r2SCAN gives rhombohedral AlBP2 (space group R3m, #160) (-1% uniaxial strain along [0001]) an atomic volume of 15.9 Å³ per atom.